First-principles data

Within r2SCAN, chlorine on the Co sublattice at the Σ11 (113)[1-10] symmetric tilt grain boundary in fluorite CoSi2 (1.07 solute atoms/nm²) (remark: not checked against measurements) is found to have a segregation energy from the same sort of site in bulk CoSi2 (negative if bound) (most stable site) of -0.76 eV.